Computed values

- Ag20Au15Sn in Pmm2, element: Sn: r²SCAN maximum isomer shift difference Δδ between ¹¹⁹Sn sites 0.00 mm/s, ¹¹⁹Sn quadrupole splitting 0.12 mm/s